DFT results

Q: What does PBEsol give for a free-standing 2D crystal of NbS2?
A: The work function Φ is 5.34 eV.

Task: estimate the r2SCAN+rVV10 result for a sheet of WMo2ReS8 (-1% uniaxial strain along a shortest lattice vector).
Answer: work function Φ 4.21 eV

Q: What does r2SCAN+SOC give for a sheet of NbSnSe4 (+1% biaxial strain in its plane)?
A: The work function Φ is 5.57 eV.

Q: What does PBEsol give for a sheet of TaMoS2Se2 (+2% uniaxial strain along a shortest lattice vector) (remark: doubtful)?
A: The work function Φ is 5.87 eV.

Task: estimate the HSE06 result for a free-standing 2D crystal of MoTe2.
Answer: work function Φ 4.68 eV

Q: What does PBEsol give for a free-standing 2D crystal of AgF?
A: The work function Φ is 7.40 eV.